First-principles data

Calculations on SnGa2NiO6 in R3 with r2SCAN+U shifted to the HSE06 gap yield a long-wavelength limit of the optical refractive index n_∞ of 1.98, an electronic contribution to the dielectric constant of 3.90, a refractive index at 589 nm of 2.01, a long-wavelength birefringence of 0.027, a birefringence Δn at 589 nm of 0.027 and a reciprocal dispersive power of 36.

Calculations on YPS in Pnma with r2SCAN yield a mean Bader basin volume V_Bader of Y of 14.1 Å^3, a mean Bader basin volume V_Bader of P of 21.1 Å^3 and a mean Bader basin volume V_Bader of S of 24.9 Å^3.

Calculations on Sn2AsP in R3m with r2SCAN+rVV10 yield a m*_DOS (electrons) of 0.83 m_0, an effective conduction band density of states (300 K) of 1.9e+19 cm^-3, an energy offset of the second conduction band from the first of 1.12 eV, an effective mass (holes) of 0.45 m_0, a m_h* (DOS) of 1.9 m_0 and a valence band effective density of states N_v at 300 K of 6.3e+19 cm^-3.

With r2SCAN, we obtain for NpCr2Na3Se6 in C2/m a m*_DOS (electrons) of 2.2 m_0, an effective conduction band density of states (300 K) of 8.4e+19 cm^-3, a ΔE to next CB (same spin) of 0.00 eV, an energy of the opposite-spin conduction band minimum above the CBM of 0.83 eV, an effective mass (holes) of 3.0 m_0 and a m_h* (DOS) of 2.8 m_0.

Calculations on antimony phosphide in C2/m with r2SCAN+rVV10 yield a formation energy of 0.08 eV per atom.

With r2SCAN+U, we obtain for MnZnCa2O5 in Cmc2_1 a m*_DOS (electrons) of 2.4 m_0, an effective conduction band density of states (300 K) of 9.1e+19 cm^-3, a ΔE to next CB (same spin) of 0.45 eV, an energy of the opposite-spin conduction band minimum above the CBM of 1.29 eV, an effective mass (holes) of 2.3 m_0 and a m_h* (DOS) of 1.6 m_0.

With r2SCAN, we obtain for Ga2PdIrLa in P4/nmm a D(E_F) of 0.76 per eV per atom.

Calculations on GdRb3P2S8 in P2_1 with r2SCAN+rVV10 yield a total magnetic moment per atom of 0.50 μ_B/atom.

With r2SCAN, we obtain for YNi4Cd in F-43m a modulus of elasticity in shear of 67.2 GPa, an elastic modulus of 175 GPa, a Poisson's coefficient ν of 0.30, a D_calc of 8.56 g/cm^3, a B of 145 GPa and an A^U of 0.10.

Calculations on CeNa3Sb2S6 in C2/m with r2SCAN yield a depth of the opposite-spin VBM below the overall VBM of 1.10 eV and an energy of the other spin channel's band edge above the conduction band minimum of 0.05 eV.

Calculations on Au2Na2SeS in Amm2 with r2SCAN yield a CBM effective mass of 0.51 m_0.

Calculations on AgZr3S6 in R-3 with r2SCAN yield an intraband plasma frequency of 2.28 eV, a r.m.s. Fermi speed of 3.75 ×10⁵ m/s, a ρ_0λ product of 37.4 ×10⁻¹⁶ Ω m², a lowest Drude plasma frequency of 1.06 eV, a maximum plasma energy ħω_p of 2.70 eV and a resistivity scaling figure of merit ρλ for the best axis of 27.2 ×10⁻¹⁶ Ω m².

With r2SCAN, we obtain for MgNb4Rh5 in P4/mmm a formation energy of -0.46 eV per atom.

With r2SCAN + spin-orbit coupling, we obtain for CaZn2F6 in C2/m an E_g (r2SCAN+SOC) of 5.13 eV.

Calculations on K2Ni(H2P2O7)2·2H2O in P-1 with r2SCAN+U yield a number of electrons in occupied 3p states per K atom of 6.0, a VBM-referenced center of mass of the occupied K 3p partial DOS of -11.04 eV, a number of electrons in occupied 3d states per Ni atom of 8.2, a VBM-referenced center of mass of the occupied Ni 3d partial DOS of -1.63 eV, a number of electrons in occupied 1s states per H atom of 0.4 and a VBM-referenced center of mass of the occupied H 1s partial DOS of -7.17 eV.

With HSE06, we obtain for YHoNa2Se4 in P2/m (remark: 4f levels left out) a calculated VBM–CBM gap of 2.65 eV.

Calculations on Ca2PbUS6 in R3 with r2SCAN+rVV10 shifted to the HSE06 gap yield a long-wavelength limit of the optical refractive index n_∞ of 2.69, an electronic contribution to the dielectric constant of 7.23, a refractive index at 589 nm of 3.35, a long-wavelength birefringence of 0.030, a birefringence Δn at 589 nm of 0.212 and a direct absorption edge (α = 1 μm⁻¹) of 1.86 eV.

Calculations on GaTeI7 in Pc with r2SCAN+rVV10 yield a number of electrons in occupied 5p states per I atom of 5.2 and a VBM-referenced center of mass of the occupied I 5p partial DOS of -1.48 eV.

Calculations on AlFeMnHf in F-43m with r2SCAN yield a total magnetic moment per atom of 1.01 μ_B/atom.

Calculations on CrNi3Cu in C2/c with r2SCAN yield a Ni–Cu nearest-neighbor distance of 2.47 Å, a Cr–Ni nearest-neighbor distance of 2.48 Å and a minimum Ni–Ni interatomic distance of 2.49 Å.

With r2SCAN+rVV10, we obtain for tin monosulfide in I4/m a mean Bader basin volume V_Bader of Sn of 28.9 Å^3 and a mean Bader basin volume V_Bader of S of 29.3 Å^3.

Calculations on Cs3CdH5 in I4/mcm with r2SCAN yield an electron effective mass in the ab plane of 1.1 m_0 and a m_e* along c of 0.57 m_0.

Calculations on GaInAuLa in F-43m with r2SCAN yield a total DOS at the Fermi energy calculated with SOC of 0.34 per eV per atom.

With r2SCAN, we obtain for In3Ag3Mg in R-3 a single-crystal elastic constant C11 of 85.2 GPa, a single-crystal elastic constant C12 of 41.5 GPa, a single-crystal elastic constant C13 of 37.5 GPa, a single-crystal elastic constant C33 of 184 GPa, a single-crystal elastic constant C44 of 29.8 GPa and a single-crystal elastic constant C14 of 0.0 GPa.